First-principles data

HfNbC2 [Fmmm, No. 69]; GGA-PBE; ρ_calc 10.35 g/cc; mean nearest-neighbor separation 2.265 Å; lattice parameter along the a axis 6.442 Å; lattice parameter b 9.127 Å; unit-cell edge length c 12.90 Å